First-principles data

Compound, Space group, Functional, Formation enthalpy [eV per atom], measured
intermetallic Pu2RuHg, P4/mmm, PBE, -0.18, -
rhenium nitride Re3N, P-6m2, r2SCAN, -0.10, -
LiVO2F2, P21, r²SCAN+U, -2.70, -
PrOs2B2, Fddd, PBE, -0.40, -
LiBeAs, R3m, r2SCAN, -0.53, -
magnesium osmium hydride Mg2OsH4, Cmcm, r²SCAN+rVV10, -0.35, -
vanadium oxide VO2, P2_1/c, r2SCAN, -2.62, formation enthalpy -718 kJ/mol (distorted TiO2 type)
thorium titanium hydride ThTi2H6, R3, r2SCAN, -0.53, -
L12 HoAl3, -, PBE, -0.42, -
copper nickel sulfide Cu3Ni2S12, P2/m, r²SCAN+rVV10, -0.24, -
calcium copper nickel oxide CaCu3Ni4O12, Im-3, r2SCAN, -1.14, -
cadmium zinc phosphide CdZn2P2, P-3m1, r²SCAN+rVV10, -0.19, -